| Compound | Symmetry | Method | Remark | Result | observed |
|---|---|---|---|---|---|
| Nb2MnFe | P4/mmm | DFT (PBEsol) | - | average DOS within approximately ±0.2 eV of the Fermi level 0.785 states/eV per atom; avg. Fermi velocity vF 3.343 10⁵ m/s; spin polarisation in the vicinity of the Fermi level 48.13 %; highest spin magnetic moment among all atomic sites 0.997 μ_B | - |
| In | R-3m | PET-OMAD-S (machine-learned potential) | doubtful: it relaxed to a cell whose proportions differ from the given one's by over 8% | stiffness matrix element C44 5.08 GPa; polycrystalline Poisson's ratio ν (Hill average) 0.438; speed of sound (longitudinal, polycrystalline) 2.554 km s⁻¹; transverse elastic wave velocity in the polycrystal 0.848 km s⁻¹; ΘD (elastic) 97.47 K | In (A6 (tetragonal), I4/mmm): Poisson's ratio 0.455, transverse speed of sound 0.71 km/s; In (I4/mmm): longitudinal speed of sound 2.56 km/s (polycrystal, 293 K); In (tetragonal, I4/mmm): Debye temperature 109 K (approximate) |